[PBEsol] MgZnO2 (010) surface in Cm, 6.5 Å thin film: ionisation energy = 5.7 eV
[PBEsol] Pt2GeSi in Pm: lattice constant a = 5.682 angstrom, cell parameter along the b axis = 3.636 angstrom, lattice constant c = 12.04 angstrom